First-principles data

Crystal & Symmetry & Theory & Calculated band-gap energy [eV] \\
\hline
MnCoAlB$_{2}$ & Amm2, No. 38 & HSE06 & 0.00 \\